DFT results

- monoclinic HgAlW2O8 (C2/c, monoclinic): PET-MAD-S 1.6 (machine-learned potential) (remark: without LO-TO splitting) highest zone-center phonon frequency 850 cm-1
- tetragonal NaO4I (I4_1/a, tetragonal), +2.4% [110] uniaxial strain: LDA lowest optical phonon at the zone centre (negative if imaginary) 95.31 cm⁻¹
- NaCl-type SrSe: GW (G₀W₀@PBEsol) calculated band gap 3.48 eV; vs experiment: optical gap = 3.73 eV (NaCl type, 300 K, absorption edge)
- orthorhombic SrAl2ZrO6 (Imm2, orthorhombic), (001)-plane biaxial strain: -0.8%: PBE longest distance from Al to its first shell of neighbours 2.041 Å, strain normal to the (001) plane 0.446 %
- Zn2HfPbO6 (R3): SevenNet-0 (machine-learned potential) bulk modulus 141 GPa
- antifluorite Mg2Ge, with the lattice vectors of Mg2Si: HSE06 calculated band gap 0.51 eV; vs experiment: unstrained Mg2Ge (antifluorite, Fm-3m): band gap = 0.54 eV (298 K)
- orthorhombic NiCu (Cmmm, orthorhombic): revPBE (remark: doubtful: it includes the strain energy of another functional's geometry) formation energy 0.10 eV/atom
- tetragonal CrN (I4/mmm, tetragonal): PBE (remark: doubtful) density of states within about 0.4 eV of the Fermi level 0.554 states/eV per atom
- ZnGeO2 (Cmc21), on the lattice of SnGeO2: rev-vdW-DF2 mean distance to the nearest neighbour 1.920 Å, mean distance from the Zn site to its 4 nearest neighbours 2.182 Å
- trigonal Mg2CdZnO4 (P3m1, trigonal), +6.75% shear deformation between [1-100] and [0001]: PBE0@PBE calculated band gap 3.12 eV
- monoclinic MoCrSi2 (P2_1, monoclinic), (001)-plane biaxial strain: -1.6%: r2SCAN (remark: doubtful) net magnetic moment 0.44 μB/atom
- MnFe2Al (I4/mmm), at 12 GPa: PBEsol lattice constant a 3.898 Å, lattice constant c 5.500 Å, density 7.694 g/cm³, mean distance to the nearest neighbour 2.385 Å, shortest distance from Mn to its first shell of neighbours 2.385 Å, longest distance from Mn to its first shell of neighbours 2.385 Å
- monoclinic Ru2Ni2CuAl5 (P2/m, monoclinic), +2.4% [001] uniaxial strain, lateral dimensions fixed: rev-vdW-DF2 density of states within about 0.2 eV of the Fermi level 0.354 states/eV per atom
- Li4CaN2 (I41/amd): PBE+D3(BJ) mean electron effective mass 0.31 m_e
- wurtzite InN, +3% [0001] uniaxial strain, lateral dimensions fixed: PBE lowest optical phonon at the zone centre (negative if imaginary) 84.33 cm⁻¹
- Cu (Fm-3m): LDA density of states within about 0.2 eV of the Fermi level 0.287 states/eV per atom, mean Fermi velocity 11.19 10⁵ m/s, Drude plasma energy (mean over directions) 9.301 eV, resistivity times mean free path, ρλ (mean over directions) 6.396 10⁻¹⁶ Ω m²; vs experiment: plasma energy = 9.3 eV (bulk)